{"formula": "K3Cr2HfSe6", "sg": "C2/m", "xc": "r²SCAN+rVV10", "net moment [μB per atom]": 0.58}
{"formula": "Sc2ZnGa2", "sg": "C2/m", "xc": "r2SCAN", "net moment [μB per atom]": 0.11}